formula & space group & functional & remark & formation energy [eV/atom] \\
\hline
rhombohedral Bi2 Mo3 Zr3 & R32 & r²SCAN & doubtful: it includes the strain energy of another functional's geometry & 0.02 \\
Pb2MnCdO4 & P4/mmm & vdW-DF-C09 & doubtful: it includes the strain energy of another functional's geometry & -1.23 \\
monoclinic Cd1 O2 Sn1 & Cm & LDA & doubtful: it includes the strain energy of another functional's geometry & -1.22 \\
trigonal ordered In$_{0.75}$Ga$_{0.25}$Se & P3m1 & PBE+D3(BJ) & - & -0.48 \\